1. ZnCu₂Au (Pmmm), (110) slab, film 13.1 angstroms in thickness: hybrid DFT (HSE06) density of states within about 0.2 eV of the Fermi level 0.236 states/eV per atom